{"compound": "ZnTe", "space_group": "F-43m", "system": "Ta_{i} center", "method": "DFT-HSE06", "closest tantalum–zinc distance, charge state +2 [Å]": 2.83, "closest tantalum–zinc distance, charge state +1 [Å]": 2.65, "closest tantalum–zinc distance, charge state 0 [Å]": 2.63}